Calculated properties

Q: What does DFT (PBEsol) give for a neutral argon interstitial (Ar_i) in ZnSn4 [C2/c, monoclinic] (cell size N_atoms = 30)?
A: The max. displacement of host atoms is 2.897 Å.

Q: What does r2SCAN+SOC give for carbon at the boron position (C_B) in Pd13B2 [P-1, triclinic] (1 of 4 replaced)?
A: The D(E) averaged from about 0.4 eV below to about 0.4 eV above EF is 0.862 states/eV per atom.

Q: What does HSE06 hybrid DFT give for the Pb2CdSTe2 (11-20) surface [P-3m1, trigonal] (4.3-Å-thick slab)?
A: The surface energy per unit area is 0.09 J/m^2.

Q: What does r2SCAN meta-GGA give for Pd4Au4Bi [C2/m, monoclinic]?
A: The average volume per atom is 17.2 Å3/atom.

Task: estimate the HSE06 hybrid DFT result for the ZrNiGa (10-10) surface [P-62m, hexagonal] (11.8-Å-thick slab).
Answer: vacuum work function 3.83 eV

Task: estimate the r2SCAN meta-GGA result for Ru2CoAl3 [P4/nmm, tetragonal].
Answer: D(E) averaged from about 0.4 eV below to about 0.4 eV above EF 0.615 states/eV per atom

Q: What does DFT (PBEsol) give for the (100) surface of CoPt2 [I4/mmm] (4.0 Å film)?
A: The vacuum work function is 4.98 eV.

Q: What does DFT (PBEsol) give for palladium at the nickel position (Pd_Ni) (next to 4 Cu, 1 Sb and 3 Sn) in Ni6Cu3Sn2Sb [P-3m1, trigonal] (1 of 24 replaced)?
A: The D(E) averaged from about 0.4 eV below to about 0.4 eV above EF is 0.537 states/eV per atom.

Task: estimate the HSE06 hybrid DFT result for hydrogen at the oxygen position (H_O) (site 3 of 9) in Cu3Mo2O9 [P-1, triclinic] (1 of 18 replaced) (remark: doubtful).
Answer: computed max. energy gap near EF 1.028 eV

Task: estimate the HSEsol result for a neutral oxygen vacancy defect (Va_O) (site 2 of 3) in V2O5 (vanadium pentoxide) [Fdd2, orthorhombic] (cell size N_atoms = 28).
Answer: computed energy of the lowest unoccupied state relative to the highest occupied state 2.205 eV

Q: What does MACE-MPA-0 (machine-learned potential) give for Hf5Te6Se2 [C2/m, monoclinic]?
A: The formation enthalpy is -0.94 eV per atom.

Q: What does MACE-MPA-0 (machine-learned potential) give for a neutral Sc vacancy (14-fold site) in Sc4O [Pm-3m] (35-atom cell, O-rich)?
A: The defect formation enthalpy ΔHf is 0.36 eV.

Task: estimate the r2SCAN meta-GGA result for the VMoTaO6 (001) surface [P-42_1m, tetragonal] (17.1-Å-thick slab).
Answer: surface energy per unit area 2.36 J/m^2

Task: estimate the r2SCAN+D3(BJ) result for a nanosheet of Te2Se [R3m, rhombohedral] (layer count 1) (remark: doubtful).
Answer: ionization potential (IP) 5.84 eV

Q: What does r2SCAN meta-GGA give for a neutral cobalt antisite on the chromium site (Co_Cr) in CrCo4Ga3 [P4/mmm, tetragonal] (cell size N_atoms = 32)?
A: The average outward displacement of the defect's nearest neighbors is -0.029 Å and the max. displacement of host atoms is 0.049 Å.

Task: estimate the DFT (PBEsol) result for ordered Pd5Zn0.75Cd0.25 [I4/mmm, tetragonal].
Answer: average volume per atom 14.5 Å3/atom

Q: What does r2SCAN meta-GGA give for a neutral magnesium antisite on the rhodium site (Mg_Rh) in Mg4RhPd2Au [R-3m, rhombohedral] (cell size N_atoms = 32)?
A: The average outward displacement of the defect's nearest neighbors is 0.138 Å and the max. displacement of host atoms is 0.152 Å.

Q: What does HSE06 hybrid DFT give for a nanosheet of ordered Hf0.75Ti0.25S1.25Se0.75?
A: The computed max. energy gap near EF is 1.106 eV and the computed energy of the lowest unoccupied state relative to the highest occupied state is 1.106 eV.

Task: estimate the HSE06+D3(BJ) result for antimony at the sulfur position (Sb_S) (site 3 of 5) in ordered SnS1.25Se0.25Te0.5 [Pm, monoclinic] (1 of 10 replaced).
Answer: D(E) averaged from about 0.4 eV below to about 0.4 eV above EF 0.161 states/eV per atom

Task: estimate the vdW-DF-cx result for a thin film exposing the (11-20) face of TaTiSi2 (slab thickness ca. 7 Å, Miller indices {110} in the underlying cubic lattice, C substitution at the outermost Si positions).
Answer: D(E) averaged from about 0.2 eV below to about 0.2 eV above EF 0.622 states/eV per atom

Task: estimate the DFT (PBEsol) result for the La3Co2Ni4 (010) surface [C2/m, monoclinic] (5.9-Å-thick slab) (remark: doubtful: the cell isn't fully relaxed).
Answer: surface energy per unit area 1.60 J/m^2

Q: What does DFT (PBEsol) give for As substituting for Te (site 1 of 2) in InSbTe2 [R3m] (1 in 14) (remark: doubtful)?
A: The ΔE_sub is 0.35 eV.

Task: estimate the DFT (PBEsol) result for CdAl4SbAs2PSe [Pm, monoclinic].
Answer: computed VBM–CBM gap 0.82 eV

Q: What does r2SCAN+D3(BJ) give for TaVSn2Se8 [P-1, triclinic]?
A: The spin polarization around the Fermi energy is 34.01 % and the largest local magnetic moment (spin contribution) is 1.762 μ_B.